First-principles data

We ran DFT (PBE) on PbSO4 (space group Pmn21) and found that its volume is 16 Å³ per atom.
When NbSi3C2Ge2 (space group P3m1) (at 6 GPa) is calculated with GFN1-xTB (tight binding), the volume is 14 Å³ per atom.
When MnFe2Co4Ni5 (space group Pmmm) (at 4 GPa) is calculated with MEAM (force field), the volume is 11 Å³ per atom.
When HfZrTi2N4 (hafnium zirconium titanium nitride) (space group Pmmm, no. 47) (biaxial ε_∥ = -0.8%, (010) plane) is calculated with SevenNet-l3i5 (machine-learned potential), the volume is 11 Å³ per atom.
We ran PBE+U on Mn2GeO4 (space group P212121, no. 19) and found that its volume is 13 Å³ per atom.
When Mn2TeO6 (space group P42/mnm, no. 136) is calculated with MACE-MPA-0 (machine-learned potential), the volume is 12 Å³ per atom.
When AuCuSn8 (space group C222) (+1% uniaxial strain along [100]) is calculated with optB88-vdW, the volume is 27 Å³ per atom.
When ZrTiO4 (zirconium titanium oxide) (space group I-4m2, no. 119) (biaxial ε_∥ = +1.5%, (001) plane) is calculated with WC, the volume is 13 Å³ per atom.